Formula  Space group  Functional  Magnetization M [μ_B/atom]
ordered ZnSe0.75S0.25  P-43m, No. 215  r²SCAN  0.00
Pd12InBi3  P4/mmm, No. 123  r²SCAN  0.00